Simulation summary

PBEsol with the coupling to phonons predicts that orthorhombic intermetallic CaPtGa2 (Cmcm, no. 63) has a Sommerfeld coefficient of 6.17 mJ/(mol K²).